Computed values

Compound; Method; Remark; Mean Born charge (B) [e]; Mean Born charge (O) [e]; Mean Born charge (P) [e]; Mean Born charge (Si) [e]
a-B0.53Si0.41P0.06O1.765; r2SCAN+rVV10; "a learned potential made the glass; the cells have voids"; 2.27; -1.56; 3.35; 3.28